DFT results

## tetragonal perovskite SrHfO3, (001) plane strained biaxially by -2.4%
PBE results
electron effective mass: 0.68 electron masses

## PbGe3S4 (Pm), on the lattice of PbGe3Se4
rev-vdW-DF2 results
electron effective mass: 0.38 electron masses

## trigonal InAlN2 (P3m1, No. 156)
LDA results
electron effective mass: 0.15 electron masses

## rhombohedral NaSbTe2 (R-3m, No. 166), uniaxially strained by +1.2% along [0001]
LDA results
electron effective mass: 0.13 electron masses

## In2Ga2SSe3 (P3m1), -3% biaxial strain in the (0001) plane
PBE+D3(BJ) results
electron effective mass: 0.13 electron masses

## tetragonal LiInO2, (001) plane strained biaxially by -1.5%
PBEsol results
electron effective mass: 0.28 electron masses

## inverse spinel MgGa2O4 (Imma), +2.25% uniaxial strain along [001], other dimensions held
PBEsol results
remark: doubtful: the differences between the cells may be largely numerical noise or rounding
electron effective mass: 0.25 electron masses

## orthorhombic CuTaS3 (Pnma, No. 62), (001) plane strained biaxially by +2%
PBEsol results
electron effective mass: 1.05 electron masses

## monoclinic Ga3AlO6 (Cm, No. 8), uniaxially strained by -1.5% along [001]
PBEsol results
electron effective mass: 0.26 electron masses

## orthorhombic Ba3ZrTi2O9 (Amm2, No. 38), (100) plane strained biaxially by +2%
PBE results
electron effective mass: 0.90 electron masses

## Ga3AlP3As (Cm), +1.5% biaxial strain in the (010) plane
PBE results
electron effective mass: 0.08 electron masses

## monoclinic In2GeSiO7 (Cm, No. 8)
PBEsol results
electron effective mass: 0.29 electron masses

## monoclinic Sc3InGaN5 (Cm, No. 8)
PBEsol results
electron effective mass: 0.46 electron masses

## monoclinic YScGa4N6 (Cm, No. 8), (001) plane strained biaxially by -2.4%
PBE results
electron effective mass: 0.42 electron masses

## β-ZnP2 (P21/c, No. 14)
PBE+D3 results
electron effective mass: 0.29 electron masses

## cubic LaAlO3
WC results
electron effective mass: 0.53 electron masses

## monoclinic HfZrO4 (Pc, No. 7), (100) plane strained biaxially by +2%
PBEsol results
electron effective mass: 1.20 electron masses

## hexagonal CdS (P63mc, No. 186), (10-10) plane strained biaxially by -0.5%
GLLB-SC results
electron effective mass: 0.17 electron masses
measured: unstrained CdS (phase not stated): electron mass 0.2 m_e (isotropic)

## tetragonal Rb3NbO8 (I-42m, No. 121)
PBE results
electron effective mass: 2.25 electron masses

## HfPtS4 (P2/m), -1.5% uniaxial strain along [001]
revTPSS results
electron effective mass: 0.43 electron masses

## monoclinic CdZnS2 (Pm, No. 6), +1.5% biaxial strain in (001), no Poisson relaxation
PBEsol results
electron effective mass: 0.13 electron masses

## tetragonal ZrOS (P4/nmm, No. 129), (110) plane strained biaxially by -1.2%
PBEsol results
electron effective mass: 0.39 electron masses

## hexagonal WMoSe4 (P-6m2, No. 187), (0001) plane strained biaxially by +2.4%
GFN1-xTB (tight binding) results
electron effective mass: 0.93 electron masses

## tetragonal Ba2TiSnO6 (P4/mmm, No. 123), uniaxial strain ∥ [100]: +1.5%, transverse dimensions constant
PBEsol results
remark: doubtful
electron effective mass: 0.67 electron masses

## trigonal Li3LaPBi (P3m1, No. 156)
PBE results
remark: doubtful: the gap is so narrow that the bands may be inverted
electron effective mass: 0.40 electron masses

## orthorhombic HfZr3O8 (Amm2, No. 38), (001) plane strained biaxially by -0.75%
PBE results
electron effective mass: 0.87 electron masses

## cubic Li3Bi, uniaxially strained by -1.5% along [111]
LDA (VWN) results
electron effective mass: 0.36 electron masses

## monoclinic GeSiO4 (Cc, No. 9), (001) plane strained biaxially by -2.4%
PBE results
electron effective mass: 0.55 electron masses

## tetragonal Sr2TiSnO6 (I4/m, No. 87), lattice parameters set to Sr2HfSnO6 values
PBE results
electron effective mass: 0.51 electron masses

## trigonal W4S3Se5 (P3m1, No. 156), uniaxially strained by +0.75% along [0001]
GFN1-xTB (tight binding) results
electron effective mass: 0.76 electron masses

## W4SeTe7 (P3m1)
LDA results
remark: doubtful
electron effective mass: 0.45 electron masses

## monoclinic MoSSe (Cm, No. 8), +1.5% biaxial strain in (100), no Poisson relaxation
GFN1-xTB (tight binding) results
remark: doubtful: it relaxed to a cell whose proportions differ from the given one's by over 8%
electron effective mass: 0.83 electron masses